First-principles data

W incorporated on the Hf sublattice next to Sr incorporated on the Hf sublattice in monoclinic HfO2 (space group P21/c) (charge -1, spin 1/2, about C1 symmetry, nucleus: O with 1 W at 1.91 Å, 1 Hf at 2.07 Å and 1 Sr at 2.46 Å, 1.91 Å from the atom with the most spin) was studied in r2SCAN on HSE06 geometries (remark: the sign means little, as η is near 1), where its quadrupole coupling eQVzz/h of ¹⁷O equals -3.06 MHz.
Si incorporated on the Zr sublattice next to C incorporated on the O sublattice in m-ZrO2 (charge -1, spin 1/2, on the O site with 4 Zr at a mean 2.21 Å, about C1 symmetry, nucleus: O with 3 Zr at 2.07 to 2.13 Å, 2.58 Å from the atom with the most spin) was studied in r2SCAN on HSE06 geometries (remark: this charge is never the stable one), where its quadrupole coupling eQVzz/h of ¹⁷O equals 1.37 MHz and its net spin on the atom (in its Voronoi cell) equals 0.075 electrons.
Within r2SCAN on HSE06 geometries, the O self-interstitial next to La incorporated on the Al sublattice in corundum (Al2O3) (charge +2, spin 1, about C1 symmetry, nucleus: O with 1 O at 1.32 Å, 1 Al at 1.79 Å and 1 La at 2.52 Å, part of the defect, 3.96 Å from the atom with the most spin) is found to have a quadrupole coupling eQVzz/h of ¹⁷O of 13.9 MHz and a net spin on the atom (in its Voronoi cell) of 0.454 electrons.